DFT results

crystal & symmetry & system & theory & remark & result \\
\hline
InAl2As3 & Cc & - & r2SCAN+rVV10 & - & cell volume per atom 24.3 Å³ per atom \\
S3SnSr & Pnma & point defect V_Sr, at the allowed chemical potentials that minimize its formation energy & r2SCAN with HSE06 band edges & further charges may be stable & E_form at the VBM (q = +4) -0.05 eV; E_form at the VBM (q = +2) 0.48 eV; E_form at the VBM (q = 0) 1.50 eV; E_form at the VBM (q = -2) 3.31 eV \\
Ca2O8Se3 & P-1 & point defect V_Ca, 2i site at (0.26, 0.54, 0.65) & r2SCAN with HSE06 band edges & further charges may be stable & no. of unpaired e⁻ (charge +2) 0.00; no. of unpaired e⁻ (charge 0) 0.00; no. of unpaired e⁻ (charge -1) 1; no. of unpaired e⁻ (charge -2) 0.00 \\
brookite TiO2 & Pbca & Ti vacancy, in the growth that favours it most & r2SCAN with HSE06 band edges & - & E_form (EF at midgap) 3.86 eV \\
Al8ScY3(01-12) surface & R3m & YSc termination above 2 Al & r2SCAN & - & WF 3.44 eV \\
Ge2Te2S & Cmc21 & (001) surface, ending in TeS over Ge and, on the other side, ending in Te over Ge & r2SCAN+rVV10 & - & mean surface energy γ 0.43 J m⁻²; average isotropic surface stress (positive = tensile) -0.1 N/m \\
TiSb2 & I4/mcm & (110) surface, ending in 2 Sb over Sb & r2SCAN & - & WF 4.94 eV \\
filled skutterudite LaP12Ru4(211) surface & - & P termination above LaRu2 and, on the other side, P termination above P, P, P and Ru2P2 & r2SCAN & - & mean surface energy γ 1.73 J m⁻²; average isotropic surface stress (positive = tensile) 0.0 N/m \\